First-principles data

| compound | system | theory | remark | result |
|---|---|---|---|---|
| Ge + Zr system (two neutral atoms in free space) | energies in the center-of-mass system, collision at zero impact parameter, lowest state found | scalar-relativistic r2SCAN | not checked against measurements | minimum internuclear distance at a collision energy of 300 eV 0.841 Å; minimum internuclear distance at a collision energy of 1000 eV 0.615 Å; minimum internuclear distance at a collision energy of 3000 eV 0.4354 Å |
| Co + As system (two neutral atoms in free space) | energies in the center-of-mass system, collision at zero impact parameter, lowest state found | scalar-relativistic MP2 | not checked against measurements; less sure, as one determinant describes the pair poorly | minimum internuclear distance at a collision energy of 100 eV 0.991 Å |
| Si + Co system (two neutral atoms in free space) | energies in the center-of-mass system, collision at zero impact parameter, lowest state found | scalar-relativistic r2SCAN | not checked against measurements | minimum internuclear distance at a collision energy of 300 eV 0.671 Å; minimum internuclear distance at a collision energy of 1000 eV 0.4534 Å; minimum internuclear distance at a collision energy of 3000 eV 0.3005 Å |
| Ga + As system (two neutral atoms in free space) | energies in the center-of-mass system, collision at zero impact parameter, lowest state found | scalar-relativistic MP2 | not checked against measurements | minimum internuclear distance at a collision energy of 1 eV 1.761 Å; minimum internuclear distance at a collision energy of 3 eV 1.660 Å; minimum internuclear distance at a collision energy of 10 eV 1.477 Å; minimum internuclear distance at a collision energy of 30 eV 1.258 Å; minimum internuclear distance at a collision energy of 100 eV 1.004 Å; minimum internuclear distance at a collision energy of 300 eV 0.798 Å |
| Si + Te system (two neutral atoms in free space) | energies in the center-of-mass system, collision at zero impact parameter, lowest state found | scalar-relativistic CCSD(T) | not checked against measurements | minimum internuclear distance at a collision energy of 1 eV 1.758 Å; minimum internuclear distance at a collision energy of 3 eV 1.700 Å; minimum internuclear distance at a collision energy of 10 eV 1.562 Å; minimum internuclear distance at a collision energy of 30 eV 1.350 Å; minimum internuclear distance at a collision energy of 100 eV 1.051 Å; minimum internuclear distance at a collision energy of 300 eV 0.801 Å |
| Ne + Zn system (two neutral atoms in free space) | energies in the center-of-mass system, collision at zero impact parameter, lowest state found | scalar-relativistic Hartree-Fock | not checked against measurements | minimum internuclear distance at a collision energy of 1 eV 2.066 Å; minimum internuclear distance at a collision energy of 3 eV 1.666 Å; minimum internuclear distance at a collision energy of 10 eV 1.340 Å; minimum internuclear distance at a collision energy of 30 eV 1.100 Å; minimum internuclear distance at a collision energy of 100 eV 0.855 Å; minimum internuclear distance at a collision energy of 300 eV 0.623 Å |
| Cr + Xe system (two neutral atoms in free space) | energies in the center-of-mass system, collision at zero impact parameter, lowest state found | scalar-relativistic LDA | not checked against measurements | minimum internuclear distance at a collision energy of 1 eV 2.266 Å; minimum internuclear distance at a collision energy of 3 eV 2.022 Å; minimum internuclear distance at a collision energy of 10 eV 1.714 Å; minimum internuclear distance at a collision energy of 30 eV 1.436 Å; minimum internuclear distance at a collision energy of 100 eV 1.130 Å; minimum internuclear distance at a collision energy of 300 eV 0.869 Å |
| Mo + Tc system (two neutral atoms in free space) | energies in the center-of-mass system, collision at zero impact parameter, lowest state found | scalar-relativistic PBE0 | not checked against measurements | minimum internuclear distance at a collision energy of 1 eV 1.641 Å; minimum internuclear distance at a collision energy of 3 eV 1.584 Å; minimum internuclear distance at a collision energy of 10 eV 1.472 Å; minimum internuclear distance at a collision energy of 30 eV 1.318 Å; minimum internuclear distance at a collision energy of 100 eV 1.106 Å; minimum internuclear distance at a collision energy of 300 eV 0.901 Å |
| an isolated pair of neutral S and Xe atoms | lowest electronic state found, head-on collision, by centre-of-mass energy | scalar-relativistic CCSD(T) | not checked against measurements | minimum internuclear distance at a collision energy of 1000 eV 0.587 Å |
| Ne + Kr system (two neutral atoms in free space) | energies in the center-of-mass system, collision at zero impact parameter, lowest state found | scalar-relativistic MP2 | the same calculation in r2SCAN missed its lab check on noble gases' repulsion below 80 eV | minimum internuclear distance at a collision energy of 1 eV 2.206 Å; minimum internuclear distance at a collision energy of 3 eV 1.913 Å; minimum internuclear distance at a collision energy of 10 eV 1.569 Å; minimum internuclear distance at a collision energy of 30 eV 1.219 Å; minimum internuclear distance at a collision energy of 100 eV 0.898 Å; minimum internuclear distance at a collision energy of 300 eV 0.676 Å |
| an isolated pair of neutral N and Kr atoms | lowest electronic state found, head-on collision, by centre-of-mass energy | scalar-relativistic LDA | not checked against measurements | minimum internuclear distance at a collision energy of 1 eV 2.084 Å; minimum internuclear distance at a collision energy of 3 eV 1.569 Å; minimum internuclear distance at a collision energy of 10 eV 1.289 Å; minimum internuclear distance at a collision energy of 30 eV 1.070 Å; minimum internuclear distance at a collision energy of 100 eV 0.836 Å; minimum internuclear distance at a collision energy of 300 eV 0.613 Å |
| In + Ba system (two neutral atoms in free space) | energies in the center-of-mass system, collision at zero impact parameter, lowest state found | scalar-relativistic ωB97M-V | not checked against measurements | minimum internuclear distance at a collision energy of 1 eV 2.549 Å; minimum internuclear distance at a collision energy of 3 eV 2.295 Å; minimum internuclear distance at a collision energy of 10 eV 1.945 Å; minimum internuclear distance at a collision energy of 30 eV 1.620 Å; minimum internuclear distance at a collision energy of 100 eV 1.276 Å; minimum internuclear distance at a collision energy of 300 eV 1.005 Å |
| Cu + Cs system (two neutral atoms in free space) | energies in the center-of-mass system, collision at zero impact parameter, lowest state found | scalar-relativistic ωB97M-V | not checked against measurements | minimum internuclear distance at a collision energy of 1 eV 2.049 Å; minimum internuclear distance at a collision energy of 3 eV 1.885 Å; minimum internuclear distance at a collision energy of 10 eV 1.636 Å; minimum internuclear distance at a collision energy of 30 eV 1.383 Å; minimum internuclear distance at a collision energy of 100 eV 1.106 Å; minimum internuclear distance at a collision energy of 300 eV 0.877 Å |
| V + Pt system (two neutral atoms in free space) | energies in the center-of-mass system, collision at zero impact parameter, lowest state found | scalar-relativistic r2SCAN | not checked against measurements; r2SCAN's free V atom has a configuration that isn't the lowest in CCSD(T); lacks spin-orbit coupling, which matters here | minimum internuclear distance at a collision energy of 1 eV 1.646 Å; minimum internuclear distance at a collision energy of 3 eV 1.590 Å; minimum internuclear distance at a collision energy of 10 eV 1.467 Å; minimum internuclear distance at a collision energy of 30 eV 1.297 Å; minimum internuclear distance at a collision energy of 100 eV 1.070 Å |
| pair of neutral Co atoms in vacuum | energies in the center-of-mass system, collision at zero impact parameter, lowest state found | scalar-relativistic LDA | not checked against measurements | minimum internuclear distance at a collision energy of 1000 eV 0.519 Å; minimum internuclear distance at a collision energy of 3000 eV 0.3688 Å |
| an isolated pair of neutral Ar and Zn atoms | lowest electronic state found, head-on collision, by centre-of-mass energy | scalar-relativistic r2SCAN | not checked against measurements | minimum internuclear distance at a collision energy of 1 eV 2.284 Å; minimum internuclear distance at a collision energy of 3 eV 1.899 Å; minimum internuclear distance at a collision energy of 10 eV 1.535 Å; minimum internuclear distance at a collision energy of 30 eV 1.248 Å; minimum internuclear distance at a collision energy of 100 eV 0.947 Å; minimum internuclear distance at a collision energy of 300 eV 0.711 Å |
| Ti + In system (two neutral atoms in free space) | energies in the center-of-mass system, collision at zero impact parameter, lowest state found | scalar-relativistic ωB97M-V | not checked against measurements | minimum internuclear distance at a collision energy of 1 eV 2.169 Å; minimum internuclear distance at a collision energy of 3 eV 1.984 Å; minimum internuclear distance at a collision energy of 10 eV 1.705 Å; minimum internuclear distance at a collision energy of 30 eV 1.414 Å; minimum internuclear distance at a collision energy of 100 eV 1.103 Å; minimum internuclear distance at a collision energy of 300 eV 0.837 Å |
| Re + Bi system (two neutral atoms in free space) | energies in the center-of-mass system, collision at zero impact parameter, lowest state found | scalar-relativistic MP2 | not checked against measurements; lacks spin-orbit coupling, which matters here | minimum internuclear distance at a collision energy of 1 eV 2.085 Å; minimum internuclear distance at a collision energy of 3 eV 2.006 Å; minimum internuclear distance at a collision energy of 10 eV 1.821 Å; minimum internuclear distance at a collision energy of 30 eV 1.601 Å; minimum internuclear distance at a collision energy of 100 eV 1.308 Å |
| an isolated pair of neutral K and Re atoms | lowest electronic state found, head-on collision, by centre-of-mass energy | scalar-relativistic CCSD(T) | not checked against measurements; lacks spin-orbit coupling, which matters here; less sure, as one determinant describes the pair poorly | minimum internuclear distance at a collision energy of 1 eV 2.449 Å |
| I + Xe system (two neutral atoms in free space) | energies in the center-of-mass system, collision at zero impact parameter, lowest state found | scalar-relativistic PBE0 | not checked against measurements | minimum internuclear distance at a collision energy of 1 eV 2.666 Å; minimum internuclear distance at a collision energy of 3 eV 2.388 Å; minimum internuclear distance at a collision energy of 10 eV 2.045 Å; minimum internuclear distance at a collision energy of 30 eV 1.708 Å; minimum internuclear distance at a collision energy of 100 eV 1.343 Å; minimum internuclear distance at a collision energy of 300 eV 1.036 Å |
| H + N system (two neutral atoms in free space) | energies in the center-of-mass system, collision at zero impact parameter, lowest state found | scalar-relativistic PBE0 | not checked against measurements | minimum internuclear distance at a collision energy of 1000 eV 0.0700 Å |
| pair of neutral Mg atoms in vacuum | energies in the center-of-mass system, collision at zero impact parameter, lowest state found | scalar-relativistic Hartree-Fock | not checked against measurements | minimum internuclear distance at a collision energy of 1000 eV 0.3464 Å; minimum internuclear distance at a collision energy of 3000 eV 0.2119 Å |
| Cu + Xe system (two neutral atoms in free space) | energies in the center-of-mass system, collision at zero impact parameter, lowest state found | scalar-relativistic Hartree-Fock | not checked against measurements | minimum internuclear distance at a collision energy of 1000 eV 0.641 Å; minimum internuclear distance at a collision energy of 3000 eV 0.4583 Å |
| Be + Zr system (two neutral atoms in free space) | energies in the center-of-mass system, collision at zero impact parameter, lowest state found | scalar-relativistic PBE0 | not checked against measurements | minimum internuclear distance at a collision energy of 1 eV 1.785 Å; minimum internuclear distance at a collision energy of 3 eV 1.569 Å; minimum internuclear distance at a collision energy of 10 eV 1.265 Å; minimum internuclear distance at a collision energy of 30 eV 1.026 Å; minimum internuclear distance at a collision energy of 100 eV 0.769 Å; minimum internuclear distance at a collision energy of 300 eV 0.543 Å |
| Rb + Pb system (two neutral atoms in free space) | energies in the center-of-mass system, collision at zero impact parameter, lowest state found | scalar-relativistic r2SCAN | not checked against measurements | minimum internuclear distance at a collision energy of 300 eV 0.984 Å; minimum internuclear distance at a collision energy of 1000 eV 0.729 Å; minimum internuclear distance at a collision energy of 3000 eV 0.528 Å |
| Sr + Mo system (two neutral atoms in free space) | energies in the center-of-mass system, collision at zero impact parameter, lowest state found | scalar-relativistic LDA | not checked against measurements | minimum internuclear distance at a collision energy of 1000 eV 0.650 Å; minimum internuclear distance at a collision energy of 3000 eV 0.465 Å |
| Rb + Ba system (two neutral atoms in free space) | energies in the center-of-mass system, collision at zero impact parameter, lowest state found | scalar-relativistic PBE0 | not checked against measurements | minimum internuclear distance at a collision energy of 1000 eV 0.701 Å; minimum internuclear distance at a collision energy of 3000 eV 0.4946 Å |
| He + S system (two neutral atoms in free space) | energies in the center-of-mass system, collision at zero impact parameter, lowest state found | scalar-relativistic r2SCAN | not checked against measurements | minimum internuclear distance at a collision energy of 1 eV 1.826 Å; minimum internuclear distance at a collision energy of 3 eV 1.225 Å; minimum internuclear distance at a collision energy of 10 eV 0.932 Å; minimum internuclear distance at a collision energy of 30 eV 0.731 Å; minimum internuclear distance at a collision energy of 100 eV 0.523 Å; minimum internuclear distance at a collision energy of 300 eV 0.3394 Å |
| Au + Bi system (two neutral atoms in free space) | energies in the center-of-mass system, collision at zero impact parameter, lowest state found | scalar-relativistic MP2 | not checked against measurements | minimum internuclear distance at a collision energy of 300 eV 1.072 Å |
| O + Mo system (two neutral atoms in free space) | energies in the center-of-mass system, collision at zero impact parameter, lowest state found | scalar-relativistic ωB97M-V | not checked against measurements | minimum internuclear distance at a collision energy of 1000 eV 0.437 Å; minimum internuclear distance at a collision energy of 3000 eV 0.2853 Å |
| an isolated pair of neutral Be and Ba atoms | lowest electronic state found, head-on collision, by centre-of-mass energy | scalar-relativistic ωB97M-V | not checked against measurements | minimum internuclear distance at a collision energy of 1000 eV 0.3846 Å; minimum internuclear distance at a collision energy of 3000 eV 0.2386 Å |
| an isolated pair of neutral Y and La atoms | lowest electronic state found, head-on collision, by centre-of-mass energy | scalar-relativistic ωB97M-V | not checked against measurements | minimum internuclear distance at a collision energy of 1000 eV 0.705 Å; minimum internuclear distance at a collision energy of 3000 eV 0.504 Å |